Li on Al's site in TiAlN2 (space group I41/amd) (an ordered alloy) was studied in PBEsol on r²SCAN geometries (remark: not checked against measurements), where its solution energy of Li relative to bulk Li and bulk Al equals -0.16 eV.

Within r2SCAN, interstitial Ru in amorphous W2N (geometry-optimized from the largest cavities, site average) (remark: not checked against measurements; a learned potential made the glass) is found to have a solution energy referenced to bulk Ru of 0.23 eV.

one extra Ru atom in amorphous SiC:H containing 42% H (charge state -1, EF at midgap, averaged over the lowest-energy site of each cell) was studied in PBEsol on r²SCAN geometries (remark: not checked against measurements; the glass is a bond-switching model), where its solution energy referenced to bulk Ru equals 1.62 eV and its solution energy with a gas-phase Ru atom as reference equals -6.15 eV.

H trapped at a vacancy in Zr (space group P63/mmc) (H next to 3 Zr, including the vacancy's formation, H taken from H2 gas) was studied in RPBE on rescaled r²SCAN geometries (remark: not checked against measurements), where its solution energy E_sol excluding zero-point energy equals 1.46 eV and its dissolution energy with r2SCAN zero-point correction equals 1.52 eV.

Within RPBE, an O interstitial (O(i)) in cubic Co (space group Fm-3m, No. 225) (FM, most stable site, O with 6 Co neighbors, O chemical potential from H2O/H2) (remark: this method missed its lab check on heats of solution) is found to have a solution energy E_sol excluding zero-point energy of 2.52 eV and a ZPE-corrected solution energy of 2.31 eV.

interstitial Cu in amorphous Y2Si2O7 (charge state -1, EF at midgap, averaged over the lowest-energy site of each cell) was studied in r²SCAN+rVV10 on r²SCAN geometries (remark: not checked against measurements; a learned potential made the glass; the glass settled further in some cells), where its solution energy referenced to bulk Cu equals 3.20 eV and its solution energy with a gas-phase Cu atom as reference equals -0.94 eV.

Within PBEsol on rescaled r²SCAN geometries, F trapped at a vacancy in cubic Ta (space group Im-3m, No. 229) (F neighboring 5 Ta, incl. vacancy formation, μ_F from F2(g)) (remark: not checked against measurements) is found to have a solution energy E_sol excluding zero-point energy of -0.20 eV and a dissolution energy with r2SCAN zero-point correction of -0.19 eV.

interstitial Ga in amorphous Si4O5N2 (charge state +3, EF at midgap, averaged over the lowest-energy site of each cell) was studied in r2SCAN (remark: not checked against measurements; a learned potential made the glass), where its solution energy referenced to bulk Ga equals 5.53 eV and its solution energy with a gas-phase Ga atom as reference equals 2.69 eV.